We ran r2SCAN+rVV10 on the reaction [C2H3O2]* + Ru(dmbd)(CO)3 → [C2H3O2]Ru(dmbd)(CO)2* + CO (Ru(dmbd)(CO)3 = tricarbonyl(2,3-dimethylbutadiene)ruthenium) at a full inhibitor layer of acetic acid (bound by AcOH + OH* → C2H3O2* + H2O; 3.4 per nm²), less one molecule per cell, on amorphous SiO₂ surface bearing 4.1 OH groups per nm² (1.45 nm² cell) (remark: an unconfirmed saddle; one patch of a glass that a learned potential made; the slab has a lower form) and found that its Ru–O distance of the forming or breaking bond in the activated complex is 2.59 Å and its Ru–C distance of the forming or breaking bond in the activated complex is 2.49 Å.